{"formula": "thermal ALD cycle CoH(PF3)4 → purge → Al(C2H5)3 → purge for CoAl on the Al/Co-terminated (110) surface of CoAl", "case": "doses: 10 Pa for 2 s then 100 Pa for 10 s, with 5 s purges", "xc": "a mean-field microkinetic model on optB88-vdW//rev-vdW-DF2 (worse than guessing on published processes)", "remark": "this model missed its lab check; growth from the precursor alone may be false; the cycles deposit an excess of the co-reactant's metal, with solid C favoured; the co-reactant alone keeps depositing its own metal", "net areal density of Al atoms added per cycle at 400 °C [atoms/nm²]": 5.6, "net areal density of Co atoms added per cycle at 400 °C [atoms/nm²]": 0.00}
{"formula": "low-density amorphous InGaZnO4 (4.75 g/cm³)", "case": "Zn atom (bonded to 4 O; 3.60 Å from the defect) at an O vacancy holding one H (charge +1; as H on metal; the missing O was bonded to 1 In and 3 Zn; nearest metals Zn at 1.9 Å, In at 1.9 Å, Zn at 2.0 Å, Zn at 3.1 Å and Zn at 3.2 Å)", "xc": "HSE06 on r2SCAN geometries", "remark": "such values missed their lab check; a learned potential made the glass", "zinc-67 quadrupolar coupling C_Q [MHz]": 38.9}
{"formula": "MoF3⁺ + F + 2e⁻ channel in electron ionization of gaseous MoF4", "xc": "ωB97M-V//ωB97X-D3(BJ)", "remark": "not checked against measurements", "thermodynamic threshold (T = 0 K) [eV]": 14.03}
{"formula": "polar orthorhombic HfO2 with Ce substituting for 12.5% of the cations", "case": "(001) film with εxx = εyy = +2% in the film plane, one quasirandom Hf28Ce4O64 supercell, monodomain, index 1 for the long axis, index 3 for the polarization direction relative to fluorite", "xc": "r²SCAN", "remark": "not checked against measurements", "elastic stiffness constant C44 [GPa]": 83, "elastic stiffness constant C55 [GPa]": 52, "elastic stiffness constant C66 [GPa]": 92}
{"formula": "Br/NbSi2(10-12) adlayer system with atomic Br on the Si termination", "case": "surface cell area 1.53 nm²", "xc": "rev-vdW-DF2", "work function of the adsorbate-covered surface at 0.7 per nm² [eV]": 4.88, "average Bader charge per adsorbate at a coverage of 0.7 nm⁻² [e]": -0.58, "work function of the adsorbate-covered surface at 2.6 per nm² [eV]": 4.68, "average Bader charge per adsorbate at a coverage of 2.6 nm⁻² [e]": -0.57, "work function of the adsorbate-covered surface at 3.9 per nm² [eV]": 4.58, "average Bader charge per adsorbate at a coverage of 3.9 nm⁻² [e]": -0.57}
{"formula": "amorphous In-Ga-Zn oxide (In:Ga:Zn = 1:3:6)", "case": "Zn atom (bonded to 4 O at 1.92 to 2.15 Å), defect-free, quenched sample 4", "xc": "LAK on r2SCAN geometries", "remark": "such values missed their lab check; a learned potential made the glass", "zinc-67 quadrupolar coupling C_Q [MHz]": 25.5}
{"formula": "quartz (silica)", "sg": "P3_221, trigonal", "case": "P-vacancy pair (P_Si–V_Si), charge 0, spin 1/2, about C1 symmetry, nucleus: Si with 4 O at 1.60 to 1.69 Å, 2.44 Å from the atom with the most spin", "xc": "PBEsol on HSE06 geometries", "remark": "the isotropic part lacks core polarization", "²⁹Si isotropic hf coupling (Axx + Ayy + Azz)/3 [MHz]": 10.6, "²⁹Si anisotropic hyperfine parameter b (with A∥ = a + 2b) [MHz]": 0.87}
{"formula": "gaseous Ga(OH)2", "case": "name: dihydroxogallium", "xc": "ωB97X-D3(BJ)", "Hirshfeld partial charge on gallium [e]": 0.45, "Hirshfeld charge on each OH ligand [e]": -0.23, "Hirshfeld spin density on Ga": 0.71, "ρ_spin per OH ligand (Hirshfeld)": 0.14}